compound & symmetry & system & theory & formation energy [eV per atom] \\
\hline
monoclinic Ba2SrO3 & C2/m & C2 ordering & DFT (PBEsol) & -2.7 \\